DFT results

compound & symmetry & method & result \\
\hline
tetragonal PtSe & P42/mmc, No. 131 & DD-RSH-CAM with spin-orbit coupling & calculated energy band gap 1.0 eV \\
rhombohedral NbErN2 & R-3m, No. 166 & DFT-r2SCAN & average volume per atom 12 Å³ per atom \\
orthorhombic Al10Ge2O19 & Cmc21, No. 36 & DFT-HSE06 & average volume per atom 11 Å³ per atom \\
trigonal Ru2BiO6 & P-31m, No. 162 & r2SCAN, with faces that a learned potential relaxed and DFT didn't & E_form of a 5 nm particle from MLFF-relaxed slabs not re-relaxed in DFT -1.073 eV/atom \\